Computed values

Formula & Space group & System & Theory & Remark & Result \\
\hline
L10 NbIr & - & point defect Sn_Ir, substitution level 1/16 & r²SCAN & doubtful & energy of substitution 0.65 eV \\
Cu3SbSe4 & Pmn21 & point defect Bi_Se (site 1 of 3), substitution level 1/16 & MS-B86bl & doubtful: it includes the strain energy of another functional's geometry & energy of substitution 0.91 eV \\
MgSn7O8 & Amm2 & - & rev-vdW-DF2 & - & mean atomic volume 17.8 Å³/atom \\
Mo3RuCo2Si3 & P3m1 & (11-20) facet, 5.9 Å thick film & r2SCAN+rVV10 & - & work function 4.47 eV \\
Ga2Al2NP3 & R3m & - & GGA-PBEsol & - & C44 46.35 GPa; ν (Hill average) 0.285; Vickers hardness (empirical model) 7.435 GPa; vL (polycrystal) 6.799 km/s; vt (polycrystal) 3.728 km/s; θD from elastic constants 475.7 K \\
Hf4TaNb3N8 & Pm & neutral Ta-on-Nb antisite (site 3 of 3), 32-atom cell & GGA-PBEsol & - & mean density of states in a window of roughly ±0.4 eV centred on EF 0.274 states/eV per atom \\
Fe5Co3 & I4/mmm & (1 0 0) facet, 9.9 Å thick film & r²SCAN & - & average nearest-neighbor distance 2.424 Å; geometric slab thickness excluding atomic radii 8.296 Å; minimum distance between any two atoms 2.390 Å \\
HfSTe & P2/m & 2D sheet, 2-layer slab & PET-MAD-S 1.6+D3(BJ) (machine-learned potential) & - & cleavage energy Ecl 0.40 J m-2 \\